DFT results

crystal & space group & system & method & remark & result & experiment \\
\hline
SrMgLa2 & Fm-3m & - & DFT (PBEsol) & - & phonon-limited resistivity at 300 K 119.1 μΩ cm & - \\
SnPt2S4Se2 & P3m1 & +3% uniaxial strain along [1-100] & r²SCAN+D3(BJ) & - & lowest optical phonon at the zone centre (negative if imaginary) 24.24 cm⁻¹ & - \\
MgRh₂AgB & P4/mmm & - & SevenNet-l3i5 (machine-learned potential) & - & lowest optical phonon at the zone centre (negative if imaginary) -61.06 cm⁻¹ & - \\
YPdZn₂Al & Imm2 & - & DFT (LDA) & - & density of states within about 0.2 eV of the Fermi level 0.499 states/eV per atom & - \\
Ba2Cu2In & Immm & - & PET-OMat-S (machine-learned potential) & doubtful: it relaxed to a cell whose proportions differ from the given one's by over 8% & bulk modulus 27 GPa & - \\
ordered K₀.₅Li₀.₅TlO & Cm & - & hybrid DFT (HSE06) & without LO-TO splitting & highest zone-center phonon 444 cm⁻¹ & - \\
CuBiS2 & Pnma & -2.4% uniaxial strain along [001], other dimensions held & r²SCAN+D3(BJ)-ATM & - & computed band gap 0.66 eV & unstrained CuBiS2 (Pnma): band gap 1.65 eV (approximate value) \\
TaIrSi & F4̄3m & - & PET-OMat-S (machine-learned potential) & - & formation energy -0.71 eV per atom & - \\
VIrCo & P63/mmc & -0.75% biaxial strain in the (0001) plane & hybrid DFT (HSE06) & - & computed band gap 0.00 eV & - \\
BaEu₃Zn₂ & P4mm & - & DFT (PBEsol) & - & transverse speed of sound in a polycrystal 1.555 km/s; elastic Debye temperature 162.5 K & - \\
HfAl₂Mn₃ & P4/mmm & - & PBEsol+SOC & - & density of states within about 0.2 eV of the Fermi level 1.038 states/eV per atom; largest spin moment on one atom 2.760 μB; largest orbital moment on one atom, in size 0.032 μB & - \\
ordered Hg₀.₂₅Zn₀.₇₅Se₀.₂₅Te₀.₇₅ & Pmm2 & shear strain of +3.38% between the [100] and [010] directions & SevenNet-l3i5 (machine-learned potential) & without LO-TO splitting & highest zone-center phonon 183 cm⁻¹ & - \\
anatase-type SnO₂ & - & - & DFT (LDA) & - & energy relative to the Cc structure -371.4 meV/atom & - \\
Ru₃Ni₃Ge₂Si & P6̄2m & - & hybrid DFT (HSE06) & doubtful: it includes the strain energy of another functional's geometry & formation energy -0.39 eV per atom & - \\
Na₂MnSnCl₆ & R3 & with the lattice vectors of Na₂MnSnBr₆ & DFT (PBEsol) & - & computed band gap 1.97 eV & - \\
CaZnSi2N4 & I-4 & - & DFT (PBEsol) & - & static dielectric constant 12.3 & - \\
Ra₂LaAsO₆ & Fm3̄m & - & SOGGA & - & formation energy -2.56 eV per atom & - \\
TiNbMoCu & F4̄3m & - & DFT (PBEsol) & without LO-TO splitting & highest zone-center phonon 237 cm⁻¹ & - \\
half-Heusler MgAuSn & - & - & DFT (r2SCAN) & - & electron-phonon coupling constant λ 0.313; electrons' mean free path at 300 K 16.83 nm & - \\
HfPt₂Au & P4/mmm & with the lattice vectors of HfPt₂Ni & DFT (PBEsol) & without LO-TO splitting & highest zone-center phonon 203 cm⁻¹ & - \\
ordered LaOCl₀.₅I₀.₅ & P4mm & - & DFT (PBEsol) & - & computed smallest direct gap 3.365 eV & - \\
Li2Zn2AsP & Cm & +2.4% uniaxial strain along [100], other dimensions held & DFT (PBEsol) & without LO-TO splitting & highest zone-center phonon 335 cm⁻¹ & - \\
HfIrCu & Cmcm & - & DFT (PBEsol) & - & elastic Debye temperature 289.3 K & - \\
ordered Cs₀.₅K₀.₅SbS₀.₅TeSe₀.₅ & P1 & - & hybrid DFT (HSE06) & - & volume 41.1 Å³ per atom & - \\
Nb₂TaMo₂ & I4/mmm & - & DFT (PBEsol) & - & bulk modulus 224 GPa & - \\
Rh₂Cu₃ & R3̄m & with the lattice vectors of Au₂Cu₃ & DFT (PBEsol) & - & magnetic moment 0.36 μB per atom & - \\
InGa₄N₂As₃ & R3m & - & hybrid DFT (HSE06) & doubtful: it includes the strain energy of another functional's geometry & formation energy -0.03 eV per atom & - \\
CoMn₃Ni₄ & P4/mmm & ε_[110] = +0.8%, uniaxial & DFT (PBEsol) & not the ground state & lattice constant a 2.430 Å; lattice constant c 14.26 Å; density 9.048 g/cm³; mean distance to the nearest neighbour 2.430 Å; shortest distance from Mn to its first shell of neighbours 2.430 Å; longest distance from Mn to its first shell of neighbours 2.487 Å & - \\
BaAg₂SnO₄ & I222 & - & PBEsol+D3(BJ) & doubtful: it includes the strain energy of another functional's geometry & formation energy -1.31 eV per atom & - \\
LiTl₄Br₃I₂ & C2/m & - & PET-MAD-S 1.6 (machine-learned potential) & - & bulk modulus 13 GPa & - \\
LuInV₂O₈ & I4̄m2 & - & CHGNet 0.3.0 (machine-learned potential) & - & lowest optical phonon at the zone centre (negative if imaginary) 68.07 cm⁻¹ & - \\
ScPt₂Si₂ & C2/m & - & DFT (r2SCAN) & - & phonon-limited resistivity at 300 K 17.8 μΩ cm & - \\